We ran PBE on WMoO6 (P4cc) (+0.5% biaxial strain in the (001) plane) and found that its calculated band gap is 0.71 eV.